Compound & System & Method & Remark & log10(net TOF / s⁻¹) at 150 °C, without competing reactions & log10(net TOF / s⁻¹) at 250 °C, without competing reactions & log10(net TOF / s⁻¹) at 350 °C, without competing reactions & log10(net TOF / s⁻¹) at 450 °C, without competing reactions \\
\hline
amorphous SiO$_2$ with 4.1 OH/nm² & reaction O-H* + Si(nBu)(OH)3 → O-Si(nBu)(OH)2* + H2O (Si(nBu)(OH)3 = butyltrihydroxysilane), surface cell area 1.45 nm², p = 10 Pa & transition-state theory on rev-vdW-DF2//r²SCAN+rVV10 & this method missed its lab check on sticking probabilities; one patch of a glass that a learned potential made; the slab has a lower form; with estimated vibrations & -3.0 & -3.2 & -3.3 & -3.4 \\